Computed values

β-Si3N4(0001) with 6.0 F and 6.0 NH per nm², surface N atom (bonded to 3 Si; 2.7 Å below the surface's top heavy atom; one of 12 alike) by r2SCAN+rVV10 → d_min(N–Si) 1.72 Å, maximum N–Si bond length 1.73 Å
polar o-HfO2 co-doped on the cation sublattice with Y (3.12%) and Nb (3.12%), unstressed, a single quasi-random Hf30YNbO64 supercell, uniform P reversal in which polar and spacer layers trade places by HSE06 on r2SCAN+rVV10 geometries (remark: another path to the same state is lower) → computed band gap (at the transition state) 5.1 eV
Co(MeCp)2 adsorbed on bare Cu(111), molecular adsorption, coverage 1.14 nm⁻² by rev-vdW-DF2 (remark: the same calculation in r2SCAN+rVV10 missed its lab check) → E_slab+ads − E_slab − E_ads,free -1.23 eV
unsupported w-ZnO(10-10) film (P6_3mc, 6 cation layers), 2×1 lateral supercell (A = 34 Å²), top and bottom surfaces each carrying 2 NH3 by one-shot HSE06 on r2SCAN+rVV10 orbitals and geometries (remark: not checked against measurements; sensitive to the arrangement of H; the k-mesh can miss a band edge) → ionization energy averaged over both surfaces 5.64 eV, average electron affinity (EA) of the top and bottom surfaces 2.75 eV, computed band gap (counting any surface states) 2.9 eV